Simulation summary

| Compound | Space group | System | Theory | Remark | Result |
|---|---|---|---|---|---|
| cubic AlNi | Pm-3m, cubic | freestanding 1.29-nm-thick (100)-oriented thin film, 9 atomic layers thick, Al-terminated top and bottom, top side covered with 6.1 ordered N adatoms per nm² | PBEsol on rescaled r²SCAN geometries | - | Fermi-level DOS normalized per conductor atom 0.510 states/(eV atom) |
| cubic Mo | Im-3m, cubic | freestanding 0.63-nm-thick (100)-oriented thin film, 4 atomic planes, ordered array of 10.1 N adatoms per nm² on the upper surface | RPBE on rescaled r²SCAN geometries | functionals differ widely on its moments | Fermi-level DOS normalized per conductor atom 1.51 states/(eV atom) |
| trigonal Ta2N | P-3m1, trigonal | carbon atoms randomly occupying nitrogen lattice sites, c = 6.1/100 per lattice site, or 18% relative to N sites only | PBEsol | - | DOS at E_F 0.37 states/(eV atom) |
| hexagonal Os | P6_3/mmc, hexagonal | freestanding 0.43-nm-thick (0001)-oriented thin film, 2-layer slab | PBEsol + non-self-consistent spin-orbit coupling on rescaled r²SCAN geometries | - | DOS at E_F 1.05 states/(eV atom) |
| Cu | Fm-3m | free-standing 0.76 nm thick (110) film, 6 atomic layers | RPBE on rescaled r²SCAN geometries | - | DOS at E_F 0.363 states/(eV atom) |
| cubic RhSi | P2_13, cubic | free-standing wire, 0.59 nm across and running along [110],, 14 atoms per unit cell, composition Rh7Si7 | PBEsol + non-self-consistent spin-orbit coupling on rescaled r²SCAN geometries | - | DOS at E_F 0.656 states/(eV atom) |
| NiSi | Pnma | free-standing 1.84 nm thick (010) film, 11 atomic layers, with 3.5 H atoms/nm² adsorbed in an ordered layer on the top face | PBEsol on rescaled r²SCAN geometries | - | Fermi-level DOS normalized per conductor atom 0.324 states/(eV atom) |
| CuAl2 | I4/mcm | free-standing 1.72 nm diameter [001] nanowire, 78 atoms per repeat, as Al52Cu26 | RPBE on rescaled r²SCAN geometries | - | DOS at E_F 0.440 states/(eV atom) |
| hexagonal MoP | P-6m2, hexagonal | freestanding 1.75-nm-thick (0001)-oriented thin film, 11-layer slab, Mo-terminated on both sides | PBEsol + non-self-consistent spin-orbit coupling on rescaled r²SCAN geometries | - | DOS at E_F 0.526 states/(eV atom) |
| Ru | P63/mmc | free-standing 1.17 nm thick (10-10) film, 10 atomic layers, both faces Ru-terminated and cut 0.78 Å above the next layer | PBEsol on rescaled r²SCAN geometries | functionals differ widely on its moments | DOS at E_F 1.25 states/(eV atom) |
| cubic Ir | Fm-3m, cubic | freestanding 0.95-nm-thick (110)-oriented thin film, 7-layer slab | RPBE on rescaled r²SCAN geometries | - | DOS at E_F 1.47 states/(eV atom) |
| tetragonal MoSi2 | I4/mmm, tetragonal | free-standing wire, 0.95 nm across and running along [110],, 24 atoms per unit cell, composition Mo8Si16 | PBEsol + non-self-consistent spin-orbit coupling on rescaled r²SCAN geometries | partly reconstructed from the ideal cut; functionals differ widely on its moments | DOS at E_F 0.786 states/(eV atom) |
| RhAl | Pm-3m | free-standing 0.8 nm diameter [110] nanowire, 16 atoms per repeat, as Al8Rh8 | r2SCAN | - | DOS at E_F 0.315 states/(eV atom) |
| cubic Rh | Fm-3m, cubic | free-standing wire, 1.21 nm across and running along [100],, 32 atoms per unit cell | PBEsol on rescaled r²SCAN geometries | functionals differ widely on its moments | DOS at E_F 1.36 states/(eV atom) |
| hexagonal NbSi2 | P6_222, hexagonal | freestanding 0.88-nm-thick (0001)-oriented thin film, 4-layer slab | PBEsol + non-self-consistent spin-orbit coupling on rescaled r²SCAN geometries | - | DOS at E_F 0.775 states/(eV atom) |
| amorphous Cu80C20 | - | melt-quenched | LDA on PBEsol geometries | some light atoms bonded to each other; not fully relaxed; a learned potential made the glass | DOS at E_F 0.27 states/(eV atom) |
| tetragonal W2N | I4_1/amd, tetragonal | vacancies created by randomly removing W atoms, c = 6.2/100 per lattice site, or 9% relative to W sites only | PBEsol | - | DOS at E_F 0.41 states/(eV atom) |
| NbAs | I41md | free-standing 0.62 nm diameter [100] nanowire, 6 atoms per repeat, as Nb3As3 | PBEsol + non-self-consistent spin-orbit coupling on rescaled r²SCAN geometries | - | DOS at E_F 0.731 states/(eV atom) |
| a-W80O20 | - | melt-quench model | r²SCAN on PBEsol geometries | a learned potential made the glass | DOS at E_F 0.55 states/(eV atom) |
| amorphous Mo80O20 | - | melt-quenched | PBEsol | a learned potential made the glass | DOS at E_F 0.68 states/(eV atom) |
| cubic AlRu | Pm-3m, cubic | free-standing wire, 0.8 nm across and running along [110],, 16 atoms per unit cell, composition Al8Ru8 | RPBE on rescaled r²SCAN geometries | - | DOS at E_F 0.736 states/(eV atom) |
| cubic TaC | Fm-3m, cubic | tungsten atoms randomly occupying tantalum lattice sites, c = 12.0/100 per lattice site, or 24% relative to Ta sites only | LDA on PBEsol geometries | - | DOS at E_F 0.31 states/(eV atom) |
| IrAl | Pm-3m | free-standing 0.49 nm diameter [110] nanowire, 6 atoms per repeat, as Al3Ir3 | r2SCAN | magnetic here, unlike the bulk, perhaps spuriously; functionals differ widely on its moments; its moments gain little, and may vanish with more k-points | DOS at E_F 0.356 states/(eV atom) |
| cubic Ag | Fm-3m, cubic | freestanding 1.16-nm-thick (110)-oriented thin film, 8-layer slab | PBEsol + non-self-consistent spin-orbit coupling on rescaled r²SCAN geometries | - | DOS at E_F 0.303 states/(eV atom) |
| cubic TiN | Fm-3m, cubic | carbon atoms randomly occupying nitrogen lattice sites, c = 12.0/100 per lattice site, or 24% relative to N sites only | r²SCAN on PBEsol geometries | - | DOS at E_F 0.36 states/(eV atom) |
| Al3Nb | I4/mmm | randomly placed Nb atoms on Al sites, D022 structure, 3.1 per 100 lattice sites, or 4% of the Al sites | r²SCAN on PBEsol geometries | - | DOS at E_F 0.17 states/(eV atom) |
| tetragonal WSi2 | I4/mmm, tetragonal | boron atoms randomly occupying silicon lattice sites, c = 12.2/100 per lattice site, or 18% relative to Si sites only | LDA on PBEsol geometries | - | DOS at E_F 0.28 states/(eV atom) |
| tetragonal Mo2N | I4_1/amd, tetragonal | oxygen atoms randomly occupying nitrogen lattice sites, c = 6.2/100 per lattice site, or 19% relative to N sites only | r²SCAN on PBEsol geometries | the perfect host distorts too; even the perfect host changes shape in PBEsol, so it may not keep this structure | DOS at E_F 0.62 states/(eV atom) |
| hexagonal Co | P6_3/mmc, hexagonal | freestanding 1.39-nm-thick (0001)-oriented thin film, 7-layer slab | PBEsol | - | DOS at E_F 0.852 states/(eV atom) |
| orthorhombic TiSi2 | Fddd, orthorhombic | free-standing wire, 0.75 nm across and running along [100],, crystal axes a, b, c in increasing length, each repeating unit containing 15 atoms as Ti5Si10 | RPBE on rescaled r²SCAN geometries | partly reconstructed from the ideal cut | DOS at E_F 0.417 states/(eV atom) |
| orthorhombic Ni2Si | Pnma, orthorhombic | vacancies created by randomly removing Ni atoms, c = 12.0/100 per lattice site, or 18% relative to Ni sites only | PBEsol | - | DOS at E_F 0.45 states/(eV atom) |
| hexagonal Pd2Si | P-62m, hexagonal | vacancies created by randomly removing Pd atoms, c = 5.8/100 per lattice site, or 9% relative to Pd sites only | r²SCAN on PBEsol geometries | a cell changed shape, which a film might not allow | DOS at E_F 0.20 states/(eV atom) |